Simulation summary

| compound | space group | system | functional | remark | result |
|---|---|---|---|---|---|
| triclinic C₁₀H₅ClO₃ | P1̄ | P = 6 GPa | HSE06+D3(BJ) | doubtful | hole mass (harmonic mean over directions) 6.479 m_e |
| CsNa2P | Fm-3m | - | PBEsol+D3 | - | hole mass (harmonic mean over directions) 0.288 m_e; elastic constant C11 45.33 GPa; elastic constant C12 10.71 GPa; elastic constant C44 -2.54 GPa |
| triclinic CrCuCl₃Br | P1 | - | GGA-PBEsol | not the ground state; doubtful: the gap is so narrow that the bands may be inverted | hole mass (harmonic mean over directions) 2.766 m_e |
| trigonal BiLaGeN₂O₂ | P3m1 | - | r²SCAN | - | hole mass (harmonic mean over directions) 1.030 m_e |
| rhombohedral MoAg₂LiO₃F₃ | R3 | - | GGA-PBEsol | doubtful | hole mass (harmonic mean over directions) 5.088 m_e |
| monoclinic Sn₂Cd₂SiO₈ | C2/m | P = 10 GPa | r²SCAN | doubtful: the cells may differ in a second way, such as a distortion that only some of them made, so their differences needn't come from the stated change | hole mass (harmonic mean over directions) 2.471 m_e |
| rhombohedral ordered Rb₂.₅Li₀.₅Sb₀.₅As₀.₅ | R3m | - | GGA-PBEsol | - | hole mass (harmonic mean over directions) 1.190 m_e |
| InGa5P2As4 | P3m1 | - | r²SCAN | - | hole mass (harmonic mean over directions) 0.210 m_e |
| Zn2NiO3 | P-3m1 | - | r²SCAN | doubtful | hole mass (harmonic mean over directions) 0.961 m_e |
| monoclinic SrBaGeAs₂ | P2₁ | (001) biaxial strain, ε∥ = +1.5%, ε⊥ = 0 | r²SCAN | - | hole mass (harmonic mean over directions) 0.791 m_e; energy relative to the unstrained cell 3.664 meV/atom; mean in-plane stress, positive in tension 1.349 GPa |
| C6H5NO3 | P21/m | - | rVV10 | - | hole mass (harmonic mean over directions) 2.684 m_e |
| trigonal Mo₂ZrO₈ | P3̄m1 | [11̄00] axis strained uniaxially by -1% | vdW-DF-C09 | doubtful | hole mass (harmonic mean over directions) 4.367 m_e |
| tetragonal TlLi₂AsS₄ | I4̄2m | under biaxial strain of +1.5% in the (100) plane | GGA-PBEsol | doubtful | hole mass (harmonic mean over directions) 0.705 m_e |
| La2AlLuO6 | Pm | - | r²SCAN | doubtful | hole mass (harmonic mean over directions) 2.132 m_e |
| triclinic TeBr | P1̄ | - | r2SCAN+SOC | - | hole mass (harmonic mean over directions) 1.746 m_e |
| BeZn3SeTe3 | Amm2 | - | GGA-PBEsol | - | hole mass (harmonic mean over directions) 0.225 m_e; shear modulus (Hill average) 28.39 GPa; Young's modulus (Hill average) 72.91 GPa; Poisson's ratio (Hill average) 0.284; longitudinal speed of sound in a polycrystal 4.124 km/s |
| rhombohedral TiAl₂BaO₆ | R32 | - | GGA-PBEsol | - | hole mass (harmonic mean over directions) 0.967 m_e |
| monoclinic C₂I₄O₂Pt₂ | C2/c | - | DFT-LDA | doubtful: it relaxed to a cell whose proportions differ from the given one's by over 8% | hole mass (harmonic mean over directions) 1.441 m_e |
| rhombohedral NbTlBa₂O₆ | R3̄ | [0001] axis strained uniaxially by -0.8% | mBJ | doubtful | hole mass (harmonic mean over directions) 0.771 m_e |
| monoclinic C₁₄H₈S₂ | P2₁/c | - | HSE12 | doubtful | hole mass (harmonic mean over directions) 4.833 m_e |
| triclinic C₁₆H₂₀Te₂ | P1̄ | - | r2SCAN+rVV10 | - | hole mass (harmonic mean over directions) 2.837 m_e |
| monoclinic SiH₃F | P2₁/c | [001], [010] shear strain component = +0.75% | r2SCAN+D3(BJ) | doubtful | hole mass (harmonic mean over directions) 2.387 m_e |
| trigonal ordered Mg₀.₂₅Cd₀.₇₅S₀.₆₂₅Se₀.₃₇₅ | P3m1 | - | optB88-vdW | - | hole mass (harmonic mean over directions) 0.400 m_e |
| orthorhombic CdSrF₄ | Cmcm | - | r²SCAN | doubtful | hole mass (harmonic mean over directions) 2.682 m_e |
| trigonal CaPAsO₆ | P312 | - | revTPSS | doubtful | hole mass (harmonic mean over directions) 5.951 m_e |
| monoclinic BaSeCl | C2/m | - | r²SCAN | - | hole mass (harmonic mean over directions) 1.868 m_e |
| Rb2KAg3Bi2 | R-3m | - | GGA-PBEsol | - | hole mass (harmonic mean over directions) 0.723 m_e |
| monoclinic Bi₂Mg₃S₂Cl₈ | C2/m | - | r2SCAN+D4 | - | hole mass (harmonic mean over directions) 2.541 m_e |
| C2H14F4O5TeZr | P-1 | - | DFT-LDA | doubtful | hole mass (harmonic mean over directions) 6.189 m_e |
| SnPb7Se4Te4 | Pm | -0.8% biaxial strain in the (010) plane | rev-vdW-DF2 | doubtful: the gap is so narrow that the bands may be inverted | hole mass (harmonic mean over directions) 0.098 m_e |
| monoclinic C₈H₂F₄O₄ | C2/m | P = 4.5 GPa | rVV10 | - | hole mass (harmonic mean over directions) 3.780 m_e |
| CsScS2 | P63/mmc | at 0.5 GPa | r2SCAN+SOC | - | hole mass (harmonic mean over directions) 0.677 m_e |